Calculated properties

According to rev-vdW-DF2, subsurface interstitial H under the ferromagnetic Ni(111) surface (the most weakly bound atom of an adsorbed layer of 14.7 H atoms/nm² (7 per cell), with the others left on the surface, most stable site 2.15 to 4.3 Å deep) (remark: this method missed its lab check on pure metals) has an energy relative to H on the surface of 0.61 eV. At the BEEF-vdW on rescaled rev-vdW-DF2 geometries level, H in a subsurface interstitial site of stepped Ru(10-15) (the most weakly bound atom of an adsorbed layer of 9.9 H atoms/nm² (10 per cell), with the others left on the surface, most stable site up to 2.15 Å deep) (remark: the same calculation in rev-vdW-DF2 missed its lab check on pure metals) shows an energy relative to H on the surface of 0.74 eV. At the r2SCAN+rVV10 on rescaled rev-vdW-DF2 geometries level, H at a subsurface interstitial site of Mo(100) (the most weakly bound atom of an adsorbed layer of 15.1 H atoms/nm² (12 per cell), with the others left on the surface, most stable site up to 2.15 Å deep) (remark: the same calculation in rev-vdW-DF2 missed its lab check on pure metals) shows an energy relative to H on the surface of 1.00 eV.